Relaxed structures from a DFT study of these cases:
- a Se vacancy with added O near the interface of amorphous Al2O3 on monolayer WSe2
- a Se vacancy near the interface of amorphous Al2O3 on monolayer WSe2

They can include metastable forms and reference structures, such as a clean host or a free molecule. Learned potentials proposed many of the starting structures, and made any amorphous part.

A periodic cell (Al64H8O101Se31W16, charge -1, net moment 1 μB), relaxed in HSE06+D3(BJ):
220
Lattice="13.1978 0 0 0 11.4296 0 0 0 19.3007" pbc="T T T"
Se 3.886 0.407 1.803
Se 10.464 0.446 1.753
Se 5.557 3.238 1.835
Se 2.205 3.253 1.805
Se 0.532 6.123 1.829
Se 3.877 6.098 1.791
Se 7.203 6.106 1.822
Se 2.203 8.975 1.799
Se 5.525 8.98 1.808
Se 0.505 0.378 1.865
Se 7.237 0.375 1.905
Se 8.86 3.233 1.918
Se 12.038 3.264 1.933
Se 10.472 6.14 1.866
Se 8.822 9.051 1.879
Se 12.102 9.05 1.867
W 2.213 5.165 3.45
W 3.865 8.007 3.437
W 0.568 2.317 3.483
W 3.868 2.307 3.466
W 7.183 2.303 3.532
W 5.532 5.16 3.464
W 8.842 5.18 3.516
W 12.106 5.196 3.529
W 0.571 8.035 3.473
W 7.147 8.015 3.47
W 10.47 8.043 3.499
W 2.24 10.88 3.453
W 5.501 10.865 3.486
W 8.988 10.971 3.545
W 11.963 10.969 3.525
W 10.458 2.169 3.575
O 10.471 0.465 5.019
Se 0.553 0.408 5.08
Se 3.862 0.416 5.132
Se 7.204 0.377 5.147
Se 2.225 3.276 5.118
Se 5.501 3.267 5.136
Se 0.59 6.126 5.138
Se 3.864 6.108 5.096
Se 7.164 6.12 5.128
Se 2.238 8.981 5.084
Se 5.485 8.95 5.106
Se 8.811 8.982 5.124
Se 12.102 9.021 5.138
Se 12.125 3.238 5.162
Se 8.83 3.256 5.187
Se 10.476 6.154 5.165
Al 10.455 0.477 6.939
H 1.393 8.385 7.14
H 1.606 0.055 7.246
O 12.107 0.716 7.62
O 9.699 10.379 7.576
H 9.486 6.588 7.672
H 7.456 8.648 7.726
O 9.118 1.26 7.816
O 6.964 9.473 7.84
O 1.416 10.743 7.835
O 1.305 2.165 7.886
O 9.416 5.7 8.017
O 4.181 7.581 8.048
O 1.281 7.883 7.96
O 6.803 6.2 8.149
O 7.099 3.486 8.198
Al 8.073 11.039 8.25
O 6.633 0.572 8.333
O 4.259 2 8.331
O 11.772 3.554 8.297
O 11.978 6.286 8.254
O 12.1 9.218 8.278
Al 12.841 2.262 8.4
O 4.345 4.756 8.422
Al 5.288 9.005 8.439
Al 5.393 3.35 8.604
O 4.217 10.39 8.561
Al 12.805 7.659 8.674
Al 12.915 10.783 8.651
Al 7.916 5.05 8.779
Al 10.947 4.983 8.782
Al 8.363 2.417 8.871
Al 5.287 6.365 8.86
Al 5.042 0.499 8.954
Al 2.576 2.082 9.004
Al 2.679 7.49 8.958
Al 10.543 9.795 9.027
Al 2.419 10.406 9.343
O 9.347 3.808 9.411
O 2.186 5.992 9.699
O 5.824 8.06 9.795
O 9.926 8.403 9.847
O 11.505 11.07 9.822
O 2.748 0.592 9.992
Al 3.446 4.754 10
O 0.75 10.204 10.028
O 8.595 10.606 9.97
O 13.118 1.852 10.176
O 2.886 8.784 10.159
O 2.43 3.306 10.311
O 7.898 1.802 10.448
O 5.453 3.346 10.4
O 0.027 7.554 10.44
O 4.798 5.861 10.549
O 7.612 5.077 10.609
O 10.669 5.617 10.609
O 5.152 0.698 10.697
Al 0.955 6.11 11.042
Al 8.678 9.086 11.048
Al 11.975 0.806 11.123
Al 9.266 4.511 11.123
O 0.045 4.574 11.223
Al 10.783 7.384 11.231
Al 8.683 0.404 11.336
Al 6.305 1.907 11.324
Al 0.859 2.907 11.438
Al 13.176 9.36 11.368
Al 5.982 4.787 11.459
Al 5.821 7.893 11.487
Al 3.567 0.717 11.625
O 10.296 1.061 11.675
O 11.511 8.944 11.81
O 9.121 7.548 11.871
Al 3.008 8.779 11.938
O 7.002 9.12 11.897
O 10.444 3.582 12.107
Al 11.718 4.829 12.147
O 3.637 10.455 12.339
O 12.662 10.953 12.279
O 7.185 0.571 12.41
O 2.058 6.274 12.35
O 9.158 10.203 12.432
O 1.892 1.078 12.509
O 6.637 3.335 12.534
O 6.461 6.501 12.492
O 4.413 7.909 12.55
O 1.335 8.96 12.505
O 12.615 1.984 12.612
O 11.68 6.563 12.637
O 4.272 1.995 12.747
O 4.586 4.839 12.931
O 1.802 3.553 12.979
Al 8.128 6.839 13.044
O 8.757 5.214 13.067
Al 10.911 10.131 13.079
Al 10.627 2.049 13.207
Al 0.362 0.629 13.449
Al 7.514 9.784 13.499
Al 2.651 5.194 13.608
Al 7.938 3.862 13.746
Al 5.036 6.536 13.675
Al 2.753 2.062 13.823
O 8.771 2.332 13.76
Al 5.212 3.266 13.795
O 12.228 4.387 13.797
O 10.857 0.208 14.048
Al 7.541 1.124 14.019
Al 3.988 10.499 14.062
O 7.946 8.146 14.232
Al 1.22 9.105 14.238
Al 0.504 3.648 14.294
Al 11.84 7.202 14.251
O 11.019 8.818 14.38
O 5.628 10.107 14.52
O 6.585 4.39 14.749
O 3.602 6.286 14.705
O 0.548 10.676 14.683
O 7.99 11.017 14.702
O 3.365 0.567 14.804
O 6.168 1.894 14.822
O 0.988 1.984 14.815
O 2.926 9.22 14.771
O 3.692 3.314 14.861
O 1.435 5.011 14.946
O 0.257 7.779 14.891
O 11.037 2.446 14.955
Al 11.266 4.188 15.316
O 5.895 7.044 15.304
O 11.174 6.082 15.459
Al 10.708 0.786 15.72
O 9.527 4.309 15.969
Al 7.618 7.757 15.973
Al 10.625 9.066 16.11
O 12.858 3.727 16.224
Al 4.453 6.543 16.206
Al 5.831 10.285 16.284
O 9.046 1.33 16.411
Al 6.678 4.815 16.436
O 12.319 0.661 16.527
O 9.449 7.833 16.461
O 9.98 10.599 16.504
Al 0.268 10.709 16.5
Al 8.3 11.055 16.46
Al 3.28 0.643 16.566
Al 6.144 1.891 16.594
Al 0.363 1.991 16.626
Al 3.683 3.603 16.612
Al 0.954 4.939 16.635
Al 9.712 6.065 16.641
Al 3.098 9.085 16.579
Al 0.257 7.936 16.711
O 7.229 9.339 16.702
O 7.807 6.105 16.76
O 4.905 4.917 16.875
O 12.222 9.196 16.867
O 1.417 9.3 16.946
O 4.139 10.508 16.88
O 6.657 0.28 16.988
O 1.586 0.632 17.031
Al 9.037 2.953 17.017
O 4.398 1.998 17.068
O 7.204 3.23 17.159
O 3.822 7.715 17.232
O 2.1 3.755 17.267
O 0.494 6.403 17.397
O 10.483 5.678 18.169
O 10.239 3 18.286
H 11.373 6.014 18.284
O 12.941 2.28 18.416
H 11.968 2.496 18.44
H 10.417 3.95 18.459
H 0.205 2.878 19.012

A periodic cell (Al64H8O101Se31W16, charge -2), relaxed in HSE06+D3(BJ):
220
Lattice="13.1978 0 0 0 11.4296 0 0 0 19.3007" pbc="T T T"
Se 10.488 0.418 1.596
Se 0.522 0.35 1.849
Se 3.909 0.386 1.775
Se 2.226 3.234 1.78
Se 5.584 3.218 1.807
Se 0.56 6.105 1.802
Se 3.9 6.073 1.776
Se 7.228 6.09 1.792
Se 2.234 8.951 1.778
Se 5.542 8.955 1.785
Se 7.27 0.349 1.887
Se 8.904 3.222 1.909
Se 12.042 3.253 1.928
Se 10.505 6.155 1.873
Se 8.839 9.056 1.873
Se 12.136 9.053 1.86
W 3.892 2.288 3.439
W 2.23 5.142 3.431
W 5.565 5.136 3.441
W 3.889 7.986 3.42
W 7.149 7.99 3.45
W 2.276 10.848 3.432
W 10.482 2.035 3.524
W 0.593 2.298 3.456
W 7.207 2.287 3.502
W 8.869 5.198 3.496
W 12.134 5.21 3.513
W 0.618 8.007 3.455
W 10.496 8.049 3.488
W 5.515 10.834 3.461
W 9.09 11.013 3.503
W 11.911 11.007 3.484
Se 0.559 0.381 5.046
Se 3.888 0.4 5.111
Se 7.245 0.354 5.107
O 10.499 0.44 5.103
Se 2.244 3.25 5.093
Se 5.53 3.243 5.108
Se 8.883 3.227 5.14
Se 12.12 3.203 5.117
Se 0.62 6.107 5.132
Se 3.891 6.079 5.072
Se 7.187 6.101 5.115
Se 10.501 6.162 5.148
Se 5.502 8.93 5.089
Se 2.267 8.958 5.07
Se 8.825 9.005 5.085
Se 12.136 9.043 5.105
Al 10.488 0.45 6.952
H 1.466 8.32 7.099
H 1.637 11.428 7.188
H 7.467 8.801 7.505
O 9.732 10.344 7.606
O 12.131 0.726 7.659
H 9.465 6.617 7.691
O 9.126 1.209 7.803
O 6.963 9.571 7.8
O 1.326 2.2 7.907
O 1.446 10.755 7.852
O 9.438 5.715 8.006
O 1.335 7.894 7.962
O 4.212 7.611 8.059
O 7.028 3.483 8.152
O 6.827 6.168 8.16
O 12.019 6.344 8.195
Al 8.12 11.044 8.24
O 4.272 2.022 8.346
O 11.834 3.597 8.312
O 12.141 9.232 8.296
O 6.738 0.711 8.416
Al 12.863 2.275 8.402
Al 5.319 9.032 8.432
O 4.325 4.807 8.459
Al 5.354 3.401 8.609
O 4.286 10.441 8.575
Al 7.94 4.99 8.72
Al 11.011 5.04 8.693
Al 12.865 7.686 8.664
Al 12.941 10.804 8.668
Al 8.188 2.291 8.79
Al 5.318 6.39 8.857
Al 5.101 0.549 8.968
Al 2.589 2.107 9.023
Al 2.715 7.503 8.976
Al 10.582 9.772 9.041
O 9.299 3.694 9.222
Al 2.447 10.434 9.349
O 2.231 6.016 9.745
O 5.895 8.088 9.771
O 11.517 11.058 9.846
O 9.909 8.402 9.853
O 2.761 0.615 10.007
O 0.777 10.22 10.043
O 8.557 10.62 9.983
Al 3.491 4.78 10.075
O 13.119 1.856 10.187
O 2.929 8.818 10.157
O 2.448 3.328 10.338
O 5.441 3.398 10.416
O 0.068 7.561 10.43
O 7.91 1.869 10.497
O 10.664 5.562 10.534
O 7.699 5.008 10.619
O 4.87 5.919 10.566
O 5.168 0.742 10.71
Al 9.328 4.305 10.879
Al 8.641 9.09 11.05
Al 11.972 0.808 11.136
Al 0.961 6.107 11.052
O 0.027 4.579 11.227
Al 10.726 7.363 11.22
Al 8.671 0.415 11.342
Al 6.309 1.949 11.36
Al 0.856 2.919 11.441
Al 13.177 9.358 11.364
Al 6.046 4.813 11.473
Al 5.829 7.859 11.464
Al 3.575 0.74 11.635
O 10.285 1.077 11.675
O 11.509 8.921 11.801
O 9.075 7.533 11.863
Al 3.029 8.816 11.939
O 6.97 9.128 11.904
O 10.364 3.601 12.112
Al 11.678 4.823 12.135
O 3.655 10.48 12.348
O 12.65 10.945 12.288
O 7.179 0.585 12.429
O 2.045 6.25 12.371
O 9.145 10.208 12.423
O 1.889 1.077 12.516
O 6.486 6.485 12.499
O 4.417 7.905 12.531
O 1.35 8.965 12.497
O 12.593 1.981 12.615
O 6.651 3.377 12.56
O 11.628 6.548 12.612
O 4.27 2.015 12.757
O 4.57 4.849 12.926
O 1.779 3.545 12.984
Al 8.138 6.873 13.119
Al 10.894 10.115 13.073
Al 10.595 2.035 13.225
Al 0.354 0.629 13.455
O 8.782 5.353 13.512
Al 7.466 9.82 13.503
Al 2.641 5.18 13.628
Al 5.023 6.538 13.668
Al 2.736 2.071 13.83
O 8.751 2.359 13.788
Al 5.205 3.287 13.817
Al 7.938 3.914 13.813
O 12.191 4.376 13.783
O 10.829 0.198 14.045
Al 7.531 1.144 14.039
Al 3.98 10.518 14.076
Al 11.806 7.179 14.239
O 7.919 8.217 14.247
Al 1.211 9.096 14.232
Al 0.469 3.641 14.298
O 10.989 8.799 14.369
O 5.619 10.125 14.527
O 3.587 6.287 14.708
O 0.539 10.669 14.677
O 7.978 11.036 14.712
O 3.35 0.581 14.811
O 6.139 1.872 14.835
O 0.971 1.978 14.814
O 6.511 4.341 14.796
O 2.921 9.224 14.762
O 3.667 3.331 14.862
O 1.413 4.997 14.945
O 0.23 7.772 14.864
O 11.024 2.436 14.951
Al 11.238 4.183 15.322
O 5.874 7.058 15.279
O 11.166 6.072 15.471
Al 10.697 0.777 15.725
O 9.54 4.275 16.043
Al 7.594 7.762 15.968
Al 10.606 9.047 16.103
O 12.836 3.722 16.209
Al 4.446 6.55 16.201
Al 5.819 10.287 16.297
O 9.043 1.323 16.44
O 12.312 0.657 16.518
Al 6.648 4.795 16.47
O 9.426 7.818 16.466
O 9.969 10.584 16.495
Al 0.254 10.703 16.493
Al 8.289 11.051 16.47
Al 3.264 0.648 16.575
Al 6.132 1.886 16.607
Al 0.362 1.997 16.644
Al 3.659 3.601 16.616
Al 0.935 4.923 16.635
Al 9.668 6.042 16.625
Al 3.087 9.088 16.574
O 7.761 6.103 16.735
Al 0.245 7.92 16.694
O 7.213 9.339 16.715
O 4.869 4.924 16.896
O 12.208 9.181 16.85
O 1.403 9.293 16.92
O 4.123 10.516 16.875
O 6.646 0.278 17.004
O 1.572 0.622 17.034
O 4.384 2.002 17.071
Al 9.035 2.934 17.083
O 7.192 3.217 17.193
O 2.057 3.693 17.241
O 3.849 7.741 17.226
O 0.593 6.416 17.376
O 10.348 5.617 18.169
O 10.263 2.95 18.326
O 12.906 2.271 18.408
H 11.924 2.47 18.436
H 10.415 3.901 18.516
H 10.534 6.271 18.837
H 0.148 2.823 19.062

A periodic cell (Al64H8O101Se31W16, charge -3, net moment 1 μB), relaxed in HSE06+D3(BJ):
220
Lattice="13.1978 0 0 0 11.4296 0 0 0 19.3007" pbc="T T T"
Se 10.809 0.221 1.625
Se 4.217 0.232 1.747
Se 0.92 0.254 1.69
Se 2.518 8.78 1.742
Se 12.42 8.751 1.715
Se 2.522 3.084 1.762
Se 5.887 3.053 1.808
Se 0.85 5.904 1.779
Se 4.187 5.902 1.77
Se 7.502 5.937 1.787
Se 5.824 8.785 1.782
Se 7.574 0.176 1.938
Se 10.781 5.983 1.87
Se 9.106 8.932 1.919
Se 9.2 3.054 1.967
Se 12.27 3.078 1.972
W 12.433 10.708 3.261
W 0.881 2.124 3.416
W 4.179 2.128 3.422
W 2.516 4.977 3.423
W 5.847 4.973 3.443
W 0.872 7.832 3.4
W 4.16 7.821 3.402
W 2.54 10.715 3.371
W 7.476 2.131 3.535
W 9.136 5.077 3.501
W 12.422 5.062 3.514
W 7.412 7.815 3.465
W 10.794 7.889 3.466
W 5.765 10.658 3.457
W 10.717 1.789 3.594
W 9.415 10.917 3.582
Se 0.82 0.214 4.975
Se 2.515 8.813 5.022
Se 12.434 8.902 5.038
Se 4.135 0.234 5.085
Se 7.463 0.175 5.119
Se 12.4 3.031 5.1
Se 2.516 3.074 5.069
Se 5.786 3.083 5.117
Se 4.166 5.924 5.063
Se 7.453 5.939 5.133
Se 0.911 5.961 5.119
Se 10.787 6.017 5.143
Se 5.751 8.761 5.083
Se 9.114 8.849 5.091
Se 9.145 3.131 5.154
O 10.383 0.49 5.254
Al 10.416 0.504 7.008
H 1.406 8.254 7.052
H 1.59 11.274 7.075
H 7.408 8.882 7.478
H 9.406 6.627 7.578
O 9.655 10.389 7.643
O 12.092 0.752 7.669
O 6.903 9.63 7.823
O 9.09 1.253 7.922
O 1.264 2.279 7.914
O 1.271 7.903 7.946
O 1.395 10.756 7.866
O 9.374 5.759 7.98
O 4.148 7.656 8.064
O 6.968 3.543 8.178
O 6.759 6.231 8.156
O 11.963 6.359 8.244
O 11.738 3.615 8.31
O 12.081 9.261 8.291
Al 8.053 11.107 8.257
O 6.67 0.781 8.429
O 4.205 2.067 8.354
Al 12.799 2.317 8.379
Al 5.266 9.073 8.432
O 4.264 4.851 8.464
Al 5.29 3.442 8.611
O 4.229 10.48 8.595
Al 7.875 5.058 8.713
Al 10.922 5.062 8.692
Al 12.806 7.716 8.658
Al 12.888 10.836 8.661
Al 8.125 2.358 8.828
Al 5.25 6.435 8.854
Al 5.037 0.596 8.972
Al 2.52 2.15 9.022
Al 2.648 7.54 8.972
Al 10.529 9.798 9.036
O 9.232 3.773 9.246
Al 2.391 10.474 9.352
O 2.174 6.055 9.756
O 5.828 8.134 9.78
O 9.83 8.459 9.869
O 11.457 11.082 9.852
O 2.692 0.659 10.01
O 8.441 10.676 10.014
Al 3.433 4.814 10.079
O 0.716 10.277 10.053
O 13.046 1.909 10.188
O 2.855 8.853 10.16
O 2.38 3.37 10.346
O 5.353 3.453 10.426
O 0.018 7.62 10.428
O 7.83 1.944 10.532
O 7.614 5.075 10.624
O 10.58 5.621 10.551
O 4.801 5.972 10.571
O 5.093 0.79 10.717
Al 9.242 4.379 10.904
Al 0.894 6.16 11.049
Al 11.901 0.851 11.126
Al 8.553 9.149 11.053
O 13.15 4.635 11.225
Al 10.64 7.417 11.227
Al 8.586 0.471 11.351
Al 6.221 2.001 11.377
Al 0.779 2.976 11.428
Al 13.104 9.408 11.361
Al 5.972 4.867 11.475
Al 5.746 7.901 11.469
Al 3.499 0.784 11.638
O 10.212 1.118 11.671
O 11.439 8.966 11.809
O 8.99 7.59 11.87
Al 2.949 8.859 11.94
O 6.884 9.17 11.92
O 10.295 3.648 12.112
Al 11.601 4.879 12.132
O 12.574 10.994 12.291
O 7.094 0.632 12.443
O 1.959 6.306 12.383
O 9.064 10.254 12.437
O 3.581 10.522 12.351
O 1.82 1.113 12.526
O 6.401 6.532 12.512
O 4.334 7.95 12.538
O 1.273 9.016 12.503
O 12.518 2.029 12.62
O 6.566 3.433 12.57
O 11.547 6.602 12.62
O 4.197 2.062 12.762
O 4.481 4.9 12.933
O 1.7 3.591 12.982
Al 8.053 6.922 13.12
Al 10.817 10.165 13.073
Al 10.524 2.084 13.216
Al 0.28 0.677 13.456
O 8.701 5.393 13.477
Al 7.391 9.866 13.507
Al 2.557 5.228 13.63
Al 4.937 6.587 13.676
Al 2.658 2.116 13.834
O 8.671 2.407 13.78
Al 5.125 3.339 13.822
Al 7.86 3.962 13.822
O 12.113 4.43 13.78
O 10.747 0.248 14.043
Al 7.456 1.191 14.051
Al 3.9 10.562 14.081
Al 11.726 7.232 14.244
Al 1.133 9.142 14.237
Al 0.387 3.684 14.295
O 7.837 8.26 14.255
O 10.908 8.85 14.375
O 5.537 10.171 14.539
O 3.501 6.335 14.715
O 0.464 10.716 14.678
O 7.895 11.079 14.721
O 3.277 0.627 14.818
O 6.065 1.927 14.843
O 0.899 2.026 14.815
O 6.432 4.399 14.8
O 2.842 9.271 14.771
O 10.938 2.489 14.945
O 3.59 3.375 14.866
O 1.332 5.039 14.946
O 0.149 7.821 14.87
Al 11.155 4.234 15.315
O 5.785 7.111 15.287
O 11.081 6.122 15.474
Al 10.617 0.829 15.72
O 9.441 4.33 16.014
Al 7.509 7.813 15.975
Al 10.524 9.1 16.11
O 12.748 3.77 16.2
Al 4.359 6.597 16.208
Al 5.736 10.335 16.307
O 8.952 1.374 16.42
O 12.237 0.707 16.497
Al 6.562 4.846 16.477
O 9.343 7.87 16.467
O 9.889 10.638 16.5
Al 0.175 10.754 16.494
Al 8.208 11.1 16.478
Al 3.185 0.693 16.582
Al 6.052 1.935 16.616
Al 3.574 3.642 16.62
Al 0.846 4.962 16.636
Al 9.58 6.094 16.627
Al 3.005 9.136 16.586
Al 0.292 2.052 16.655
O 7.673 6.156 16.734
Al 0.163 7.97 16.703
O 7.132 9.389 16.722
O 4.782 4.969 16.897
O 12.127 9.231 16.851
O 1.32 9.341 16.924
O 4.042 10.562 16.886
O 6.565 0.327 17.009
O 1.493 0.665 17.034
O 4.303 2.048 17.076
Al 8.952 2.986 17.062
O 7.112 3.268 17.191
O 1.962 3.715 17.226
O 3.763 7.786 17.233
O 0.512 6.46 17.37
O 10.235 5.649 18.169
O 10.204 2.988 18.273
O 12.793 2.304 18.381
H 11.805 2.486 18.394
H 10.348 3.933 18.494
H 10.409 6.269 18.873
H 13.172 2.74 19.156

A periodic cell (Al64H8O101Se31W16, charge -4), relaxed in HSE06+D3(BJ):
220
Lattice="13.1978 0 0 0 11.4296 0 0 0 19.3007" pbc="T T T"
Se 10.871 0.164 1.625
Se 1.011 0.199 1.661
Se 4.285 0.186 1.739
Se 2.604 3.041 1.748
Se 2.592 8.724 1.738
Se 12.496 8.694 1.702
Se 5.965 3 1.816
Se 0.922 5.846 1.767
Se 4.259 5.852 1.77
Se 7.565 5.891 1.78
Se 5.894 8.737 1.791
Se 10.852 5.926 1.869
Se 9.168 8.893 1.933
Se 7.622 0.127 1.95
Se 9.258 3.017 1.975
Se 12.321 3.001 1.998
W 12.529 10.669 3.22
W 0.981 2.052 3.394
W 4.245 2.081 3.419
W 2.586 4.928 3.42
W 5.918 4.924 3.445
W 0.94 7.773 3.388
W 4.228 7.768 3.401
W 2.609 10.667 3.36
W 9.19 5.043 3.502
W 12.505 5.005 3.507
W 7.48 7.753 3.471
W 10.877 7.839 3.453
W 5.808 10.613 3.462
W 10.721 1.705 3.616
W 7.546 2.085 3.551
W 9.468 10.902 3.602
Se 0.877 0.159 4.961
Se 2.576 8.762 5.013
Se 12.506 8.877 5.014
Se 7.489 0.119 5.134
Se 4.185 0.19 5.088
Se 2.582 3.023 5.061
Se 5.848 3.034 5.12
Se 12.47 2.957 5.08
Se 0.98 5.911 5.118
Se 4.232 5.872 5.063
Se 7.514 5.89 5.144
Se 10.866 5.97 5.129
Se 5.813 8.71 5.082
Se 9.188 8.797 5.092
Se 9.201 3.124 5.171
O 10.345 0.481 5.283
Al 10.406 0.514 7.016
H 1.398 8.198 7.02
H 1.566 11.211 7.03
H 7.376 8.966 7.352
H 9.391 6.619 7.518
O 12.081 0.761 7.682
O 9.643 10.4 7.657
O 6.894 9.658 7.823
O 9.089 1.263 7.948
O 1.253 2.309 7.927
O 1.263 7.91 7.938
O 1.386 10.771 7.875
O 9.364 5.78 7.978
O 4.136 7.669 8.065
O 6.953 3.559 8.184
O 6.743 6.243 8.161
O 11.72 3.625 8.33
O 11.958 6.366 8.273
O 12.075 9.273 8.296
Al 8.044 11.125 8.251
O 6.668 0.813 8.449
O 4.194 2.08 8.362
Al 12.786 2.332 8.366
Al 5.262 9.084 8.415
O 4.248 4.866 8.469
Al 5.274 3.458 8.602
O 4.226 10.492 8.605
Al 7.865 5.072 8.701
Al 10.904 5.073 8.686
Al 12.802 7.729 8.652
Al 12.882 10.848 8.661
Al 8.103 2.367 8.827
Al 5.235 6.448 8.85
Al 5.03 0.611 8.975
Al 2.51 2.163 9.025
Al 2.636 7.553 8.969
Al 10.524 9.805 9.034
O 9.214 3.792 9.242
Al 2.384 10.489 9.349
O 2.166 6.07 9.763
O 5.814 8.155 9.777
O 9.817 8.478 9.878
O 11.448 11.084 9.862
O 2.681 0.673 10.016
O 8.41 10.694 10.021
Al 3.424 4.827 10.084
O 0.709 10.301 10.061
O 13.031 1.925 10.194
O 2.839 8.866 10.16
O 2.368 3.384 10.354
O 5.336 3.471 10.426
O 0.016 7.645 10.428
O 7.822 1.974 10.544
O 7.6 5.09 10.627
O 10.558 5.636 10.559
O 4.79 5.992 10.573
O 5.08 0.808 10.723
Al 9.224 4.387 10.9
Al 0.88 6.178 11.046
Al 8.531 9.166 11.049
Al 11.888 0.863 11.125
O 13.132 4.656 11.225
Al 10.618 7.432 11.229
Al 8.569 0.49 11.349
Al 6.208 2.02 11.376
Al 0.761 2.999 11.419
Al 13.09 9.425 11.359
Al 5.962 4.883 11.47
Al 5.725 7.913 11.463
Al 3.484 0.799 11.642
O 10.198 1.128 11.672
O 11.427 8.977 11.816
O 8.969 7.608 11.872
Al 2.931 8.878 11.938
O 6.862 9.181 11.924
O 10.276 3.66 12.111
Al 11.579 4.897 12.127
O 12.556 11.008 12.298
O 7.079 0.647 12.445
O 1.935 6.32 12.388
O 9.046 10.265 12.441
O 3.57 10.536 12.356
O 1.806 1.116 12.537
O 6.38 6.545 12.514
O 4.314 7.963 12.536
O 1.258 9.034 12.507
O 12.499 2.043 12.628
O 6.545 3.45 12.573
O 11.526 6.618 12.622
O 4.176 2.076 12.768
O 4.456 4.914 12.933
O 1.677 3.602 12.981
Al 8.032 6.938 13.119
Al 10.802 10.181 13.073
Al 10.508 2.098 13.214
Al 0.263 0.691 13.461
O 8.68 5.41 13.48
Al 7.38 9.88 13.505
Al 2.534 5.238 13.63
Al 4.913 6.6 13.673
Al 2.636 2.127 13.839
O 8.651 2.423 13.777
Al 5.103 3.355 13.821
Al 7.842 3.978 13.827
O 12.09 4.447 13.776
O 10.727 0.262 14.046
Al 7.439 1.206 14.053
Al 3.88 10.577 14.087
Al 11.706 7.25 14.246
Al 1.114 9.158 14.241
Al 0.361 3.693 14.295
O 7.816 8.274 14.256
O 10.887 8.867 14.378
O 5.515 10.186 14.545
O 3.477 6.349 14.713
O 0.446 10.73 14.683
O 7.876 11.092 14.722
O 3.26 0.641 14.827
O 6.047 1.943 14.845
O 0.885 2.04 14.819
O 6.409 4.416 14.801
O 2.823 9.286 14.777
O 10.913 2.506 14.942
O 3.57 3.39 14.866
O 1.31 5.048 14.945
O 0.128 7.837 14.872
Al 11.13 4.25 15.311
O 5.762 7.124 15.285
O 11.058 6.138 15.473
Al 10.601 0.849 15.723
O 9.41 4.349 16.001
Al 7.487 7.828 15.975
Al 10.504 9.116 16.114
O 12.721 3.786 16.189
Al 4.335 6.611 16.205
Al 5.716 10.349 16.312
O 8.928 1.391 16.412
O 12.223 0.73 16.494
Al 6.537 4.862 16.479
O 9.321 7.886 16.464
O 9.87 10.656 16.501
Al 0.156 10.775 16.5
Al 8.189 11.117 16.48
Al 3.167 0.706 16.592
Al 6.031 1.95 16.618
Al 3.548 3.651 16.62
Al 0.818 4.969 16.635
Al 9.556 6.11 16.629
Al 2.983 9.151 16.594
Al 0.288 2.079 16.676
O 7.648 6.172 16.733
Al 0.142 7.986 16.709
O 7.112 9.403 16.722
O 4.753 4.981 16.894
O 12.106 9.248 16.85
O 1.299 9.357 16.926
O 4.023 10.575 16.892
O 6.545 0.342 17.008
O 1.476 0.677 17.04
O 4.284 2.062 17.076
Al 8.928 3.004 17.056
O 7.089 3.285 17.188
O 1.925 3.7 17.204
O 3.743 7.799 17.23
O 0.499 6.472 17.36
O 10.212 5.659 18.163
O 10.189 3.004 18.251
O 12.766 2.356 18.374
H 11.774 2.517 18.381
H 10.329 3.947 18.486
H 10.36 6.245 18.904
H 13.102 2.646 19.238
